First-principles data

At the MACE-MPA-0 (machine-learned potential) level, a neutral In interstitial in ScInN2 in P-6m2 (32-atom cell, from the pure elements) shows a defect formation energy of 5.6 eV. According to PBE, the neutral point defect v_Sn in SnGeSeTe in R3m (28 atoms per supercell, pure elements as reference) (remark: doubtful) has a defect formation energy of 1.0 eV. At the LDA level, the neutral point defect v_In (4-fold site) in In2AlNSb2 in P3m1 (24 atoms per supercell, pure elements as reference) (remark: doubtful: it includes the strain energy of another functional's geometry) shows a defect formation energy of 0.9 eV. At the PBE level, the neutral point defect v_O in BeZnO2 in I-42d (32 atoms per supercell, pure elements as reference) shows a defect formation energy of 4.5 eV. According to r²SCAN, the neutral point defect v_Sc in scandium orthoaluminate (ScAlO3) in R-3 (40 atoms per supercell, pure elements as reference) (remark: doubtful: it includes the strain energy of another functional's geometry) has a defect formation energy of 13.4 eV. At the PBEsol level, the neutral point defect v_Se (next to 2 Nb and 1 W) in NbW2MoSe8 in Pmm2 (24 atoms per supercell, pure elements as reference) (remark: doubtful: it includes the strain energy of another functional's geometry) shows a defect formation energy of 2.5 eV. According to LDA, the neutral point defect v_O in Ag5Pb2O6 in P-31m (26 atoms per supercell, pure elements as reference) (remark: doubtful: it includes the strain energy of another functional's geometry) has a defect formation energy of 2.7 eV. According to MACE-MPA-0 (machine-learned potential), a neutral N interstitial in HfZrTi2N4 in I-4m2 (32-atom cell, from the pure elements) has a defect formation energy of 2.4 eV. According to PET-MAD-S 1.6 (machine-learned potential), the neutral point defect v_N in Ti2AlN MAX phase (32 atoms per supercell, pure elements as reference) has a defect formation energy of 5.1 eV. At the PBE level, a neutral H interstitial in YSc2Al3N6 in C2 (36-atom cell, from the pure elements) (remark: doubtful: it includes the strain energy of another functional's geometry) shows a defect formation energy of 1.6 eV. According to SevenNet-l3i5 (machine-learned potential), a neutral Ti vacancy in B19 TiPt in Pmma (32-atom cell, Ti-rich) has a defect formation energy of 2.1 eV. At the BLYP level, the neutral point defect Zn_i in MgZn5O6 in Cm (24 atoms per supercell, pure elements as reference) (remark: doubtful: it includes the strain energy of another functional's geometry) shows a defect formation energy of 4.4 eV. According to LDA, the neutral point defect v_Ge (next to 5 Ge and 5 Ta) in Ta3Ge5Si in C2 (27 atoms per supercell, pure elements as reference) (remark: doubtful: it includes the strain energy of another functional's geometry) has a defect formation energy of 1.8 eV. According to PBE+D3(BJ), a neutral Se vacancy in Ti2S3Se in P3m1 (24-atom cell, from the pure elements) has a defect formation energy of 1.2 eV. According to r²SCAN, the neutral point defect Ni_i in BaFeNiAl9 in P-6m2 (24 atoms per supercell, pure elements as reference) (remark: doubtful: it includes the strain energy of another functional's geometry) has a defect formation energy of 0.6 eV. At the PBEsol level, a neutral C vacancy (next to 6 Hf) in HfTaC2 in R-3m (32-atom cell, from the pure elements) shows a defect formation energy of 1.5 eV.